DFT results

| formula | symmetry | functional | formation energy per atom [eV per atom] |
|---|---|---|---|
| Mn$_2$SSe | No. 12 | PET-OMat-S (machine-learned potential) | -0.4 |